DFT results

According to r2SCAN+rVV10, C13H12Br2N4OPb [P-1] has an in-plane electron effective mass of 2.9 mₑ, an electron effective mass mn* (density of states) of 5.2 mₑ, a NC (300 K) of 3e+20 cm⁻³, an energy separation to the next conduction band of 0.02 eV, an effective mass of holes of 5.0 mₑ and a hole eff. mass (in-plane) of 7.5 mₑ. At the r2SCAN+rVV10 level, NaCuI2Br6 [P-1] shows a principal EFG component Vzz at the Na site of -0.49 ×10²¹ V/m², an EFG asymmetry parameter η at the Na site of 0.82, an abs(CQ) for Na of 1.23 MHz, a Na NQR frequency ν_NQR (highest line) of 0.681 MHz, a principal EFG component Vzz at the Cu site of -11.1 ×10²¹ V/m² and an EFG asymmetry parameter η at the Cu site of 0.25. At the DFT-r2SCAN level, Cu2NiCr3Se8 [R-3m] shows a ΔHf of -0.60 eV/atom. According to r2SCAN+U+rVV10, Cs3Mn2I8 [R-3m] has an unsigned on-site spin magnetic moment (Mn, w/ SOC) of 4.39 μB and a net spin magnetic moment including spin–orbit interaction of 9.03 μB per formula unit. According to DFT-r2SCAN, Au14GaSb [Amm2] has a DOS at EF of 0.29 per eV per atom. At the DFT-r2SCAN level, Sc4Zr5 [I4/mmm] shows a color coordinate L* of 77, a redness (a*) of 4, a b* coordinate in CIELAB colour space of 0.00 and a C* (CIELAB color) of 4. At the DFT-r2SCAN level, Au6InGa [P4/mmm] shows an Au-5d N(EF) per eV per Au atom of 0.10, an In-5s N(EF) per eV per In atom of 0.11, an In-5p N(EF) per eV per In atom of 0.42, a Ga-4s N(EF) per eV per Ga atom of 0.17 and a Ga-4p N(EF) per eV per Ga atom of 0.45. According to r2SCAN+U, Sr2Co3O8 [P-1] has an elastic constant C45 of -0.7 GPa, an elastic constant C46 of 18.3 GPa and an elastic constant C56 of 5.3 GPa.